* Ni₂Si (P6₃/mmc), on the lattice of Pt2Si: WC density of states within about 0.2 eV of the Fermi level 0.670 states/eV per atom, largest spin moment on one atom 0.000 μB
* TaMoRh₂ (P4/mmm), at 5 GPa: DFT (r2SCAN) lattice constant a 2.773 Å, lattice constant c 23.14 Å, density 13.52 g/cm³, mean distance to the nearest neighbour 2.737 Å, shortest distance from Ta to its first shell of neighbours 2.765 Å, longest distance from Ta to its first shell of neighbours 2.790 Å
* arsenopyrite-type RhSb₂: DFT (r2SCAN) (remark: doubtful: the gap is so narrow that the bands may be crossed or inverted) calculated band gap 0.07 eV
* CuOCl (Pna2₁): HSE06+D3(BJ) calculated band gap 0.38 eV
* Pd₃Ni₃Ge₂Si₂ (Cm): DFT-PBEsol volume 13.8 Å³/atom
* La₅OsSe₄ (I4/m): hybrid DFT (HSE06) density of states within about 0.2 eV of the Fermi level 0.574 states/eV per atom
* C₃H₅N₃O₈ (Cmc2₁), -1.5% biaxial strain in the (001) plane: HSE06+D3(BJ) calculated band gap 5.58 eV
* Ga2Al3As5 (Cm): DFT (r2SCAN) (remark: doubtful) electron effective mass 0.34 m_e
* ordered Mg₀.₅Zn₀.₅Se (Pmc2₁): DFT (LDA) hole mass (harmonic mean over directions) 0.359 m_e
* ZrCu2Sn (P63/mmc), -1.2% biaxial strain in the (0001) plane: DFT-PBEsol density of states within about 0.2 eV of the Fermi level 0.233 states/eV per atom, energy relative to the unstrained cell 4.316 meV/atom, mean in-plane stress, positive in tension -3.432 GPa
* Ti₃TaCo₄ (P4/mmm): DFT-PBEsol volume 12.8 Å³/atom
* C7H4F2Se (P21/m): HSE06+D3(BJ) calculated smallest direct gap 2.120 eV
* PbGe3C2 (P3m1), -1.5% biaxial strain in the (11-20) plane: r2SCAN+D3(BJ) density of states within about 0.2 eV of the Fermi level 0.101 states/eV per atom
* Pd₃Te₈ (R3̄): MS0 volume 24.4 Å³/atom
* Al₄SiGeS₁₀ (P1): hybrid DFT (HSE06) electron effective mass 0.92 m_e
* Mo3Al2 (P4/mbm): DFT (r2SCAN) volume 15.2 Å³/atom
* Ti5Al2C3 (R-3m), +2% biaxial strain in the (11-20) plane, other dimensions held: r2SCAN+rVV10 density of states within about 0.2 eV of the Fermi level 0.323 states/eV per atom
* KBrF₂ (R3̄m): DFT (r2SCAN) elastic constant C44 -3.17 GPa
* Hf₂Sn₃S₄Se₆ (P3m1), -0.75% biaxial strain in the (0001) plane: B3LYP calculated band gap 1.48 eV
* Hf₅Ta (P6̄2m): DFT (r2SCAN) formation energy 0.09 eV/atom
* Sr₄PBiS (I4mm), at 3 GPa: GLLB-SC electron effective mass 0.18 m_e
* Li2BeSn (F-43m): sX-LDA density of states within about 0.2 eV of the Fermi level 0.026 states/eV per atom
* GaB₃N₄ (Imm2), at 8 GPa: r2SCAN+D3(BJ) longest distance from B to its first shell of neighbours 1.571 Å, change in volume -12.98 %
* α-WCl₆: r2SCAN+rVV10 (remark: doubtful) electron effective mass 1.03 m_e
* Fe₄PtPd (F4̄3m), +1% uniaxial strain along [001]: MACE-MPA-0 (machine-learned potential) volume 13.2 Å³/atom
* MnCl₃ (R3̄): DFT (LDA) largest spin moment on one atom 3.949 μB
* TiIrCoCu (Pmmm): DFT-PBEsol density 12.03 g/cm³, mean distance to the nearest neighbour 2.580 Å, lattice constant a 3.545 Å, lattice constant b 3.750 Å, lattice constant c 3.766 Å, mean distance from the Ir site to its 12 nearest neighbours 2.608 Å
* ordered Mo₀.₅W₀.₅Si₂ (P4/nmm): PBEsol+DMFT largest lasting moment of a d shell in the paramagnet 0.000 μB, largest instantaneous moment of a d shell 1.664 μB, mass enhancement of the quasiparticles 1.028
* Ni₂PdSn₂ (P3m1), +1% biaxial strain in the (0001) plane: MACE-MPA-0 (machine-learned potential) volume 17.0 Å³/atom
* Sr₂Mn₂OSe₂F₂ (I4/mmm), spins ferromagnetic: DFT-PBEsol formation energy -2.08 eV/atom
* RuNi₂Cu₂Al₅ (P4mm): DFT (r2SCAN) volume 12.5 Å³/atom
* Mg₂Cd₃S₄Se (Imm2): hybrid DFT (HSE06) volume 25.0 Å³/atom